## pristine GaAs(110), surface As atom (bonded to Ga, and to F and Cl of the adsorbate; 2.0 Å above the adsorbate-free surface's top heavy atom) beside reacted ClF3 (split into Cl (on As), F (on As) and 2 × F (on Ga)), surface concentration Γ = 0.74 nm⁻²
r2SCAN on r2SCAN+rVV10 geometries results
remark: other products may be lower
Bader atomic charge q(As) in the electronic ground state: 1.01 e
Bader charge on As in the core-hole state, including the charge of the hole: 0.96 e